DFT results

We ran LAK ΔSCF on r2SCAN geometries on a random atom in a-InGaO (In:Ga = 1:2) (defectless) (remark: not checked against measurements; a learned potential made the glass) and found that its average O 1s BE shift for the 5 sites with 2 In and 1 Ga nearest neighbors (vs. the O mean in the defect-free film) is -0.16 eV, its average O 1s BE shift for the 4 sites with 2 In and 2 Ga nearest neighbors (vs. the O mean in the defect-free film) is -0.13 eV and its average O 1s BE shift for the 3 sites with 1 In and 2 Ga nearest neighbors (vs. the O mean in the defect-free film) is -0.09 eV.
We ran ωB97X-D3(BJ) on gaseous Pt(CO)2(SMe2)⁺ (doublet, cation of: dicarbonyl(dimethyl sulfide)platinum) and found that its zero-point energy is 2.565 eV.
We ran r2SCAN on a Ga atom (bonded to 4 O; 3.55 Å from the defect) at an O vacancy (charge 0; the missing O was bonded to 2 In and 2 Zn; nearest metals Zn at 1.5 Å, Zn at 1.9 Å, In at 1.9 Å, In at 2.4 Å and Ga at 3.5 Å) in melt-quenched amorphous InGaZnO4 (quench rate 270 K/ps) (remark: not checked against measurements; a learned potential made the glass; with the core hole its sign may differ) and found that its Ga 1s XPS binding energy shift (initial-state approximation) referenced to the mean of all Ga sites in the defect-free film is -0.01 eV and its Ga 1s binding energy shift in the initial-state approximation, relative to the same atom without the defect is 0.13 eV.
When N(CH3)3 adsorbed on Rh(111) already carrying 11.9 AlF adsorbates per square nanometre (supercell area of 1.01 nm²) is calculated with optB88-vdW//rev-vdW-DF2 (remark: the same calculation in rev-vdW-DF2 missed its lab check on clean surfaces; the search may have missed a lower arrangement of the layer; it binds differently on the clean surface), the change in E_ads with respect to the pristine surface (positive = less strongly bound) is 0.85 eV.
We ran transition-state theory on r2SCAN+rVV10 on a single Mo adatom on Ru(0001) with Ni in a quarter of its top layer (remark: not checked against measurements; the added element's arrangement is assumed) and found that its rate constant k_hop(25 °C) per path, easiest direction is 0.13 s⁻¹, its rate constant k_hop(100 °C) per path, easiest direction is 65 s⁻¹, its rate constant k_hop(250 °C) per path, easiest direction is 74000 s⁻¹ and its rate constant k_hop(400 °C) per path, easiest direction is 3.7e+06 s⁻¹.
When the etch step (*N)2SiF2 + HF(g) → (*N)SiF3 + *NH (HF breaking the Si-N back bond; once the site has reacted with 1 HF; the site also has a dative bond to *NH2) on β-Si3N4(0001) with a mixed termination of 6.0 NH and 6.0 F per nm² (cell area 1.50 nm²) is calculated with transition-state theory on r2SCAN+rVV10 (remark: this method missed its lab check on barriers; a lower adsorbed state, with the proton already passed, may exist), the log10 of the forward rate constant (s⁻¹) at 25 °C, starting from the adsorbed reactant is -3.0, the log10 of the forward rate constant (s⁻¹) at 250 °C, starting from the adsorbed reactant is 3.4 and the log10 of the forward rate constant (s⁻¹) at 600 °C, starting from the adsorbed reactant is 6.7.
We ran HSE06-D3(BJ)//r2SCAN+rVV10 on the reaction Ga(acnac)* + Hacnac(g) → Ga(acnac)2* + H* (on O) (acnac = 4-iminopent-2-en-2-olate) at a top Ga atom (originally bonded to 3 O) on adsorbate-free β-Ga2O3(010) (1.37 nm² supercell) (remark: not checked against measurements; the surface is metastable, as it has a lower form) and found that its reaction energy ΔE for taking up the ligand is -2.79 eV.
When one impact of a neutral 56 eV Ar atom on graphite(0001) slab (incident along the normal, aimed at a point 0.1 Å from the middle of the widest gap between the top atoms, on a line that passes 1.32 Å from C at the top and 1.36 Å from C at the top, slab at 0 K) is calculated with r2SCAN molecular dynamics (remark: one trajectory, not a mean), the maximum depth d_max of Ar below the topmost host atom (negative above it) is 0.25 Å and the closest-approach distance r_min of the projectile to any carbon atom is 1.69 Å.
We ran DD-r2SCAN on Si on Ga's site next to interstitial H in zinc-blende GaP in F-43m (in its lowest form at each charge) (remark: the pair may not be bound; not checked against measurements) and found that its relaxation volume for q = +2, E_F at the VBM is 9.7 Å³, its Ω_rel for q = +2 with E_F at the conduction-band minimum is 3.9 Å³, its lower bound over defect orientations of the formation energy change per unit tensile biaxial strain in the (001) plane, charge +2, Fermi level at VBM is -81 meV/%, its upper bound over defect orientations of the formation energy change per unit tensile biaxial strain in the (001) plane, charge +2, Fermi level at VBM is -54 meV/%, its strain derivative of the defect formation energy for uniaxial stress along [110] (tensile strain positive), charge state +2, E_F at the VBM, minimum over defect orientations is -65 meV/% and its max. dE_f/dε over orientations (uniaxial stress ∥ [110], tensile ε > 0, q = +2, E_F = E_VBM) is -14 meV/%.
When the band of the C-H stretch of CH2 bonded to C and N (the higher in wavenumber of 2 such; 3 modes per cell) at the reacting site after the step Si-H* + Hf(NEtMe)4 → Si-Hf(NEtMe)3* + HNEtMe on Si(111), with one H on each top Si atom (1.2 nm² cell) is calculated with rev-vdW-DF2 (remark: the product may have lower forms), the harmonic band position averaged over modes with intensities as weights is 2965 1/cm.
We ran a mean-field microkinetic model on optB88-vdW//rev-vdW-DF2 (worse than guessing on published processes) on thermal Mo ALD on Mo(110) with Mo((CH3)3CN)2(N(CH3)2)2 as the precursor and then N2H4 as the co-reactant (doses: 10 Pa for 2 s then 100 Pa for 10 s, with 5 s purges) (remark: this model missed its lab check; the model has no sink for the precursor's carbon, so any that stays limits growth; saturation is unsure, as dense layers rebuild the surface; no growth of Mo, with solid MoC favoured; that may be false, as this functional puts deposition too far uphill) and found that its net GPC (Mo, 400 °C) is 0.017 atoms/nm².
When a chromium-for-hafnium substitution in monoclinic hafnium oxide (charge -1, spin 3/2, about C1 symmetry, nucleus: O with 1 Cr at 2.09 Å and 3 Hf at 2.13 to 2.24 Å, 2.09 Å from the atom with the most spin) is calculated with r2SCAN on HSE06 geometries, the oxygen-17 quadrupole coupling constant (QCC) is -1.81 MHz and the atomic spin population (Voronoi partitioning) is 0.011 electrons.
We ran LAK on the Al_Hf substitution in the Ti3AlC(001)/amorphous HfO2/Ti3AlC(001) sandwich (2.9 Å from the terminating plane of the electrode at interface 1, local bonding 1 Al + 5 O, density per area 7.2×10¹³ cm⁻²) (remark: one site in one model; includes a wider rearrangement of the stack; far spins add noise; not checked against measurements) and found that its E_form at the electrode's E_F, chemical potentials from fcc Al and hcp Hf is 1.28 eV.
When the product complex of the vapor-phase ligand redistribution GaF3 + Al(C2H5)3 → Ga(C2H5)F2 + Al(C2H5)2F (spin multiplicity 1) is calculated with ωB97X-D3(BJ), the S_rel (298 K, 1 bar, separated reactants as zero) is -169.9 J/(mol K), the bond length d_F–Al of the additional bond between the two reacting species is 1.84 Å, the bond order (Mayer) of the additional F···Al bonding interaction between the reactants is 0.58 and the q_Hirshfeld (first reactant fragment) is -0.10 e.
When gaseous Ca(NMe2)2 is calculated with PBE0-D3(BJ), the Ca-N bond distance, center to ligand is 2.145 Å, the partial charge on the central Ca from IAO population analysis is 1.87 e and the q(Ca) of the central atom from Bader analysis is 1.55 e.
We ran r2SCAN+rVV10 on XeF2 on Ir(111) precovered with 0.25 ML O in fcc sites, (2×2) cell (molecularly adsorbed at 0.98 per nm²) (remark: at best metastable, as a reacted form is lower in r2SCAN+rVV10) and found that its surface preparation energy (distortion to the adsorption geometry) is 0.00 eV, its E_def(adsorbate) is 0.00 eV, its interaction energy between the distorted adsorbate and distorted surface is -0.47 eV, its change in nonlocal dispersion energy on adsorption is -0.33 eV, its zero-point energy change upon adsorption (ΔZPE) is 0.01 eV and its harmonic wavenumber of the highest-frequency adsorbate mode is 531 1/cm.
When the gas-phase reaction of RhCl(PF3) with SiH2Cl2 giving the oxidative-addition product RhH(SiHCl2)Cl(PF3) is calculated with ωB97X-D3(BJ), the Hirshfeld charge q_Rh in reactant 1 is 0.35 e, the second reactant's reacting Si–H bond length is 1.47 Å, the Si–H Mayer bond order in the second reactant (reacting bond) is 0.94 and the Hirshfeld charge at the Si center of the second reactant is 0.35 e.
We ran r2SCAN+rVV10 on Ga-doped tetragonal (P42/nmc) ZrO2 with Ga on 12.5% of cation sites and compensating vacancies on 3.12% of O sites (coherent with the (001) plane of the polar phase at 0% biaxial strain, in its own most stable orientation, one SQS supercell (Zr28Ga4O62)) (remark: the tetragonal cell is distorted, and is tetragonal only on average) and found that its effective coordination number (ECN) of Ga is 4.2, its mean bond length around Ga is 1.904 Å, its effective coordination number (ECN) of Zr is 6.4, its mean bond length around Zr is 2.143 Å, its effective coordination number (ECN) of O is 3.1 and its mean bond length around O is 2.110 Å.
We ran PBE0-D3(BJ)//ωB97X-D3(BJ) on the gas-phase dissociative ionization e⁻ + InMe(NMe2)2 → InMe(NMe2) + NMe2⁺ + 2 e⁻ (remark: not checked against measurements; a ground state's spin is unsure; the ion is taken intact, though it has a lower isomer) and found that its 0 K thermochemical limit for the reaction is 11.00 eV.
We ran r2SCAN on HSE06 geometries on a hydrogen–boron defect pair (H_i–B_Si) in sinoite (disilicon dinitride oxide) (charge -1, spin 1/2, about C1 symmetry, nucleus: Si with 1 O at 1.63 Å and 3 N at 1.72 to 1.73 Å, 2.84 Å from the atom with the most spin) (remark: this charge is never the stable one) and found that its atomic spin population (Voronoi partitioning) is -0.001 electrons.
When outward migration of nitrogen at the Al/Ir-terminated (110) surface of IrAl (2.0 × 10¹⁴ N atoms/cm², migration from the most favorable site 2.15–4.3 Å deep to the most favorable one no deeper than 2.15 Å) is calculated with BEEF-vdW + harmonic transition-state theory on rescaled rev-vdW-DF2 geometries and vibrations (remark: not checked against measurements; a whole plane shifted sideways, so it may depend on the slab's size), the log₁₀(k/s⁻¹) at 200 °C is 9.9, the log₁₀(k/s⁻¹) at 300 °C is 10.4 and the log₁₀(k/s⁻¹) at 400 °C is 10.8.
We ran PBE0-D3(BJ)//ωB97X-D3(BJ) on the gas-phase dissociative ionization e⁻ + InH3(py) → InH2(py) + H⁺ + 2 e⁻ (py: pyridine) (remark: not checked against measurements) and found that its 0 K thermochemical limit for the reaction is 16.65 eV.
When an isolated neutral Ne–Na atom pair (state: lowest found, energy reference: free atoms) is calculated with scalar-relativistic Hartree-Fock (remark: not checked against measurements), the pair potential V(r) at r = 0.35 Å is 789.1 eV, the pair potential V(r) at r = 0.4 Å is 554.8 eV, the pair potential V(r) at r = 0.45 Å is 399.9 eV, the pair potential V(r) at r = 0.5 Å is 295.7 eV, the pair potential V(r) at r = 0.6 Å is 175.3 eV and the pair potential V(r) at r = 0.7 Å is 116.5 eV.
We ran HSE06-D3(BJ)//r2SCAN+rVV10 with a ωB97M-V cluster correction on the etch step (*Ge)2(*GeH)SiH + Cl2(g) → (*Ge)2SiHCl + *GeHCl (Cl2 breaking the Si-Ge dimer bond) on Si0.5Ge0.5(100)-(2×1) with its dimer atoms each bearing one H (Si site, starting bonds (Å): H 1.49, Ge 2.38, Ge 2.39, Ge 2.44, cell 1.22 nm²) (remark: not checked against measurements; one random arrangement of the alloy) and found that its binding energy of the reactant on the surface before reaction (negative if bound) is -0.16 eV and its energy of the product relative to the separated reactants is -3.28 eV.